Computed values

Crystal & Case & Functional & Remark & Result \\
\hline
bare Co(0001) & Cl atom (bonded to Mo) of intact adsorbed MoOCl4, coverage 1.19 per nm² & r2SCAN ΔSCF on r2SCAN+rVV10 geometries & not checked against measurements; at best metastable, as a reacted form is lower & Cl 2p3/2 BE shift, initial-state part (adsorbate-free surface WF added, reference: Cl bonded to Mo in gas-phase MoOCl$_{4}$) -1.06 eV \\
bare Ru(0001) & Cl atom (bonded to Ta) of intact adsorbed TaCl5, coverage 0.99 per nm² & r2SCAN ΔSCF on r2SCAN+rVV10 geometries & not checked against measurements & initial-state part of the Cl 2p3/2 shift (relative to Cl bonded to Ta in gaseous TaCl5, a mean over 5 such atoms, after adding the adsorbate-free surface's work function) -1.22 eV \\
TiSi$_{2}$(001) (Strukturbericht C54, clean surface) & Cl atom (bonded to Mo) of intact adsorbed MoOCl4, adsorbed at a surface density of 0.64 × 10¹⁴ per cm² & r2SCAN ΔSCF on r2SCAN+rVV10 geometries & not checked against measurements; the thin slab distorts; the surface is metastable, as it has a lower form; partly dissociated, with a bond stretched by over 18%; at best metastable, as a reacted form is lower & Cl 2p3/2 BE shift, initial-state part (adsorbate-free surface WF added, reference: Cl bonded to Mo in gas-phase MoOCl$_{4}$) -3.28 eV \\